Formula  Symmetry  Case  Theory  Remark  Result
MgZnO2 (Pmc21) with Mo on 6.25% of the Mg sites (1.3×10²¹ cm⁻³)  -  ordered alloy, periodic array of neutral dopants, at the undoped r2SCAN lattice, site symmetry 1, no spin-orbit coupling  r²SCAN  not checked against measurements; another form is close in energy, and other methods may prefer it  electron Fermi energy (EF − Ec) with the donors replaced by host atoms and their electrons compensated by jellium 1.101 eV
cation–anion codoped Pca2₁ HfO2 (Al on 6.25% of cation sites, H on 3.12% of anion sites)  -  fully relaxed, one Hf30Al2O62H2 SQS, uniform switching through the tetragonal P4_2/nmc structure  r2SCAN+rVV10  the tetragonal structure is distorted  average relative displacement of anions and cations on polarization reversal 0.520 Å; average dynamical charge per anion along the switching path -1.94 e
cubic cobalt monosilicide  P2_13, #198  randomly distributed O interstitials, 12.0 for every 100 sites of the host lattice, starting from ferromagnetic order  PBEsol  a cell changed shape, which a film might not allow; not fully relaxed  atomic RMSD from ideal lattice sites 0.32 Å; largest eigenvalue of the strain tensor relative to the volume-matched perfect crystal, in any cell, accurate to within 2 points 3.1 %; mean number of silicon neighbours around an interstitial 2; mean number of cobalt neighbours around an interstitial 2
initially bare hexagonal La2O3(0001), after replacing 3.3 O per nm² by 2 Cl each  -  removal of one surface atom as LaCl3(g), 1.20 nm² cell  HSE06//r2SCAN+rVV10  not checked against measurements; a rebuilt layer, which a real surface needn't reach; an upper bound  ΔE_removal at the most favorable site found, with any ligands drawn from the surface 5.50 eV
reaction of SiH(SiH3)F-SiH3 with H2O2/HCl in water (Si-Si bond oxidation, silicon cluster model)  -  +3 explicit H2O, [etchant] = 1 mol/L, preassociated, alternative to the lowest path, single-step oxidation  r2SCAN-D4/SMD//B3LYP-D4  this method missed its lab check  Gibbs free energy barrier at 25 °C (largest rise from the reactants or any preceding minimum) 62.7 kJ mol⁻¹
beta-gallium(III) oxide  -  lithium dopant on a gallium site complexed with a nitrogen dopant on an oxygen site, charge +1, spin 1, on the Ga site with 4 O at a mean 1.84 Å and the O site with 3 Ga at a mean 1.91 Å, about C1 symmetry, nucleus: Ga with 5 O at 1.92 to 2.04 Å and 1 N at 2.20 Å, 2.2 Å from the atom with the most spin  DD-PBE0 on HSE06 geometries  -  N↑ − N↓ in the atom's Voronoi cell 0.035 electrons
Au(100) surface carrying 0.7 adsorbed fluorine atoms per nm², with no termination before adsorption  -  removal of one surface atom as Au(g), in-plane supercell area: 1.34 nm2  rev-vdW-DF2//r2SCAN+rVV10  not checked against measurements; an upper bound  ΔE_removal at the most favorable site found, with any ligands drawn from the surface 3.79 eV
gas-phase reaction between In(CH3)3 and atomic F yielding In(CH2)(CH3)2 and HF by abstraction  -  -  PBE0-D3(BJ)//ωB97X-D3(BJ)  -  298 K reaction enthalpy -141.7 kJ mol⁻¹